Formula; Symmetry; Method; Remark; Electronic thermal conductivity by Wiedemann Franz at 300 K [W/(m K)]; Bulk over shear modulus; Longitudinal sound speed [km/s]; Transverse sound speed [km/s]; Mean sound speed [km/s]; Debye temperature [K]; Minimum lattice thermal conductivity [W/(m K)]
ScIn2Al; P4/mmm, No. 123; r²SCAN; metallic, and in good metals electrons carry most of the heat; 60; 1.82; 4.56; 2.57; 2.86; 310; 0.72